Calculated properties

Calculations on Cu₂MgZr₂ (P4₂/mnm, no. 136) with DFT-r2SCAN yield a magnetic moment per atom of 0.19 μB/atom. Calculations on Ba3Sr2Ca2 (C2/m) with DFT-r2SCAN yield a magnetic moment per atom of 0.01 μB/atom. With r2SCAN+U+rVV10, we obtain for F₆H₈MoN₂ (P3̄m1, no. 164) a magnetic moment per atom of 0.12 μB/atom. With r2SCAN+rVV10, we obtain for MnPd2O6 (P-31m) a magnetic moment per atom of 0.33 μB/atom.